Q: What does hybrid DFT (HSE06) give for an O vacancy with 2 N in place of 2 O beside it near the interface of amorphous HfO2 on amorphous InGaZn4O7 (0.2 Å into the amorphous HfO2 from interface 1) (remark: one site in one model; one charge is only metastable; the glass itself may hold the carrier; involves a charge at which two N have bonded as N2 or its anion; the defect moves or rebonds away from this site; its depth differs with its charge; this method missed its lab check)?
A: The thermodynamic charge-state transition energy (+5/+4) measured from the valence band top of amorphous InGaZn4O7 is 2.92 eV, the thermodynamic charge-state transition energy (+5/0) measured from the valence band top of amorphous InGaZn4O7 is 2.54 eV, the thermodynamic charge-state transition energy (+4/+3) measured from the valence band top of amorphous InGaZn4O7 is 2.52 eV and the thermodynamic charge-state transition energy (+3/+2) measured from the valence band top of amorphous InGaZn4O7 is 2.53 eV.

Q: What does TASK give for O-site C with added H close to the a-Al2O3/a-InGaZn4O7 interface (a-InGaZn4O7 side of interface 1, d = 6.6 Å) (remark: one site in one model; the glass itself may hold the carrier; the passivant doesn't stay bonded at the defect; includes a wider rearrangement of the stack; an unsure charge correction; its depth differs with its charge; the same calculation in HSE06 missed its lab check)?
A: The thermodynamic charge-state transition energy (+5/+3) measured from the valence band top of amorphous InGaZn4O7 is 1.62 eV.